DFT results

At the PET-MAD-S 1.6+D3(BJ) (machine-learned potential) level, Al1 Ga1 In2 N6 Sc2 (Cm) shows an atomic volume of 10.9 Å3/atom.